Simulation summary

| crystal | space group | system | functional | remark | isotropic hyperfine parameter a for ¹⁷O [MHz] | axial component of the ¹⁷O hyperfine tensor, (A∥ − A_iso)/2 [MHz] |
|---|---|---|---|---|---|---|
| hafnium oxide | Pca2_1, orthorhombic | N_O–Mg_Hf center, charge +2, spin 1/2, on the O site with 3 Hf at a mean 2.10 Å, about C1 symmetry, nucleus: O with 1 N at 1.36 Å, 2 Hf at 2.24 to 2.39 Å and 1 Mg at 2.36 Å, 1.36 Å from the atom with the most spin | r²SCAN on HSE06 geometries | the electron may be partly the host's own; in a test radical the isotropic part was over 25% off the all-electron value | -25.9 | -24.6 |